Q: What does r2SCAN+SOC give for a two-dimensional crystal of MoS3TaTe (P2/m, No. 10) (2L)?
A: The work function is 5.86 eV.

Q: What does r2SCAN+rVV10 give for AlSr6Zn5 (P2/m, No. 10)?
A: The density of states within about 0.4 eV of the Fermi level is 0.651 states/eV per atom.